{"compound": "YV4S8", "space_group": "P63/mmc", "method": "r2SCAN", "G [GPa]": 46, "Young's modulus [GPa]": 113}
{"compound": "niobium chromium carbide Nb3Cr3C", "space_group": "Fd-3m", "method": "r2SCAN", "G [GPa]": 133, "Young's modulus [GPa]": 340}
{"compound": "gallium vanadium oxide GaV2O4", "space_group": "I41/amd", "method": "r²SCAN+U", "G [GPa]": 76, "Young's modulus [GPa]": 204}
{"compound": "LiMoAsS", "space_group": "R3m", "method": "r²SCAN+rVV10", "G [GPa]": 54, "Young's modulus [GPa]": 134}
{"compound": "ScMnSi", "space_group": "P-62m", "method": "r2SCAN", "G [GPa]": 74, "Young's modulus [GPa]": 178}
{"compound": "Ba2Ta4Se3S5", "space_group": "Pmc21", "method": "r²SCAN+rVV10", "G [GPa]": 40, "Young's modulus [GPa]": 103}
{"compound": "LaFe2Si2", "space_group": "I4/mmm", "method": "PBEsol", "G [GPa]": 77, "Young's modulus [GPa]": 192}
{"compound": "antiperovskite Er3InC", "space_group": "Pm-3m", "method": "r2SCAN", "G [GPa]": 75.7, "Young's modulus [GPa]": 177}
{"compound": "AlClF4", "space_group": "P21/c", "method": "r2SCAN", "G [GPa]": 34, "Young's modulus [GPa]": 78}
{"compound": "intermetallic Zr6Ni18CuAl14", "space_group": "Pm-3", "method": "r2SCAN", "G [GPa]": 84, "Young's modulus [GPa]": 215}
{"compound": "GeMoO5", "space_group": "P4/n", "method": "r2SCAN", "G [GPa]": 39, "Young's modulus [GPa]": 90}
{"compound": "Nb3C2N", "space_group": "P63/mmc", "method": "r2SCAN", "G [GPa]": 179, "Young's modulus [GPa]": 450}
{"compound": "gallium aluminum oxide GaAlO3", "space_group": "R3c", "method": "r2SCAN", "G [GPa]": 132, "Young's modulus [GPa]": 336}
{"compound": "SrSn2Sb2As4", "space_group": "P-3m1", "method": "r2SCAN", "G [GPa]": 30, "Young's modulus [GPa]": 73}
{"compound": "Cr3Si4O12", "space_group": "P21", "method": "r²SCAN+U+rVV10", "G [GPa]": 80, "Young's modulus [GPa]": 203}
{"compound": "gold tin sulfide Au2Sn3S4", "space_group": "R-3m", "method": "r²SCAN+rVV10", "G [GPa]": 17, "Young's modulus [GPa]": 47}